DFT (PBEsol) gives Mg4Hf4Cu3AgZn4 (P-43m) a mixing energy relative to MgHfCuZn and MgHfAgZn in the F-43m structure of 1.048 meV atom⁻¹.